We ran PBEsol with spin–orbit coupling on hexagonal Pt2LaB (space group P6222) and found that its ħω_p is 2.5 eV, its rms Fermi velocity is 0.37 ×10⁶ m/s, its electron–phonon coupling-weighted log-average phonon energy ħω_log is 11 meV, its coupling-weighted RMS phonon energy is 24 meV, its λ⟨(ħω)²⟩ is 190 meV² and its median phonon energy weighted by α²F(ω)/ω is 10 meV.

When YNi4In (space group F-43m) is calculated with r2SCAN, the ħω_p is 3.2 eV, the rms Fermi velocity is 0.29 ×10⁶ m/s, the N(EF) for both spins is 0.68 per eV per atom, the electron-phonon coupling strength is 0.21, the transport electron-phonon coupling constant is 0.24 and the λtr-weighted median phonon energy is 16 meV.

When MgPd5P (space group P4/mmm) is calculated with r2SCAN, the plasma frequency along the a axis is 3.9 eV and the ħω_p,c is 4.7 eV.

We ran r2SCAN on orthorhombic Ga3Rh (space group Cmcm) and found that its plasma frequency along the a axis is 3.8 eV, its Drude plasma frequency along b is 4.7 eV and its ħω_p,c is 4.8 eV.

When L12 Rh3Ta is calculated with PBEsol with spin–orbit coupling, the ħω_p is 5.5 eV, the rms Fermi velocity is 0.58 ×10⁶ m/s, the electron–phonon coupling-weighted log-average phonon energy ħω_log is 21 meV, the coupling-weighted RMS phonon energy is 22 meV, the λ⟨(ħω)²⟩ is 110 meV² and the median phonon energy weighted by α²F(ω)/ω is 23 meV.

We ran PBEsol on EuZn2Ge2 (space group P4/nmm) and found that its plasma frequency per spin channel is 2.5 eV, its Fermi-level DOS for each spin direction is 0.21 per eV per atom, its electron–phonon coupling constant λ for each spin channel is 0.22 and its electron–phonon transport coupling constant λtr for carriers of either spin is 0.31.

We ran PBEsol with spin–orbit coupling on CaAuSn (space group Imm2) and found that its plasma frequency along the a axis is 3.4 eV, its Drude plasma frequency along b is 3.7 eV and its ħω_p,c is 3.2 eV.

When hexagonal InAuDy (space group P-62m) is calculated with r2SCAN, the ħω_p is 3.4 eV, the rms Fermi velocity is 0.56 ×10⁶ m/s, the N(EF) for both spins is 0.32 per eV per atom, the electron-phonon coupling strength is 0.30, the transport electron-phonon coupling constant is 0.41 and the λtr-weighted median phonon energy is 7.5 meV.

We ran r2SCAN on hexagonal Zn6Ca2Ge3 (space group P-62m) and found that its ħω_p is 3.1 eV, its rms Fermi velocity is 0.60 ×10⁶ m/s, its N(EF) for both spins is 0.19 per eV per atom, its electron-phonon coupling strength is 0.44, its transport electron-phonon coupling constant is 0.48 and its λtr-weighted median phonon energy is 10 meV.

When orthorhombic InNi2Y2 (space group Cmmm) is calculated with r2SCAN, the ħω_p is 4.4 eV, the rms Fermi velocity is 0.54 ×10⁶ m/s, the electron–phonon coupling-weighted log-average phonon energy ħω_log is 14 meV, the coupling-weighted RMS phonon energy is 16 meV, the λ⟨(ħω)²⟩ is 68 meV² and the median phonon energy weighted by α²F(ω)/ω is 15 meV.

When Zr5Sn3B (space group P63/mcm) is calculated with PBEsol with spin–orbit coupling, the ħω_p is 2.6 eV, the rms Fermi velocity is 0.29 ×10⁶ m/s, the N(EF) for both spins is 0.61 per eV per atom, the electron-phonon coupling strength is 0.37, the transport electron-phonon coupling constant is 0.38 and the λtr-weighted median phonon energy is 16 meV.

When LaPt5 (space group P6/mmm) is calculated with r2SCAN, the plasma frequency along the a axis is 4.2 eV and the ħω_p,c is 6.2 eV.

We ran r2SCAN on η-Ni3Ti and found that its ħω_p is 2.0 eV, its rms Fermi velocity is 0.31 ×10⁶ m/s, its electron–phonon coupling-weighted log-average phonon energy ħω_log is 26 meV, its coupling-weighted RMS phonon energy is 29 meV, its λ⟨(ħω)²⟩ is 68 meV² and its median phonon energy weighted by α²F(ω)/ω is 28 meV.

When Hf3C2N (space group P-3m1) is calculated with PBEsol with spin–orbit coupling, the ħω_p is 5.4 eV, the rms Fermi velocity is 0.93 ×10⁶ m/s, the electron–phonon coupling-weighted log-average phonon energy ħω_log is 36 meV, the coupling-weighted RMS phonon energy is 51 meV, the λ⟨(ħω)²⟩ is 730 meV² and the median phonon energy weighted by α²F(ω)/ω is 52 meV.

We ran r2SCAN on orthorhombic Pt2NiCa2 (space group Immm) and found that its plasma frequency along the a axis is 3.8 eV, its Drude plasma frequency along b is 3.8 eV and its ħω_p,c is 2.6 eV.

We ran PBEsol with spin–orbit coupling on L12 Ir3Sc (space group Pm-3m) and found that its ħω_p is 5.7 eV, its rms Fermi velocity is 0.39 ×10⁶ m/s, its N(EF) for both spins is 1.19 per eV per atom, its electron-phonon coupling strength is 0.71, its transport electron-phonon coupling constant is 0.69 and its λtr-weighted median phonon energy is 15 meV.